First-principles data

With r2SCAN+D3(BJ), we obtain for Ti3TeSe5 in P31m, trigonal a formation energy from the elements of -1.22 eV atom⁻¹.